compound; theory; remark; result
film of Rh2P(111) on Ba3Nb2O8(0001); r2SCAN+rVV10; this method failed a lab check: work of separation; separation work 0.647 J/m^2
film of AgInO2(01-12) on TeO2(101); r2SCAN+rVV10; -; "separation work 0.592 J/m^2; smallest cross-interface atomic separation 2.09 Å; interface dipole Δ 0.518 eV"